Computed values

DFT (PBEsol) predicts that a (11-20)-oriented surface of Ga5NP3As (R3m, #160) (7.5 Å film) has a CBM depth below vacuum of 4.16 eV.
HSE06 hybrid DFT gives a two-dimensional crystal of Mo3S2Se4 (remark: doubtful) a CBM depth below vacuum of 3.63 eV.
AM05 gives a (0 0 1)-oriented surface of KAuS3 (C2/c, #15) (10.3 Å film) a CBM depth below vacuum of 2.65 eV.
r2SCAN meta-GGA predicts that a (0 1 0)-oriented surface of Ba3Mg2As4 (C2/m, #12) (6.8 Å film) has a CBM depth below vacuum of 2.89 eV.